Calculated properties

Calculations on bis(ethylcyclopentadienyl)ruthenium adsorbed on a full inhibitor layer of aniline (bound by aniline + OH* → C6H6N* + H2O; 4.6 per nm²), less one molecule per cell, on surface-hydroxylated ($\bar{1}$11)-oriented monoclinic HfO$_2$ carrying 2.3 terminally bound and 2.3 bridged OH per nm² (1.31 nm² cell) with optB88-vdW//r2SCAN+rVV10 (remark: not checked against measurements) yield an E$_{ads}$ of the molecule (negative = bound) of -1.03 eV.